compound, space group, method, states at the Fermi level per eV per atom of its element (Co 3d), states at the Fermi level per eV per atom of its element (Ni 3d), states at the Fermi level per eV per atom of its element (Zn 3d)
CoNi15Zn4, "P4/mmm, #123", r2SCAN meta-GGA, 0.99, 0.63, 0.021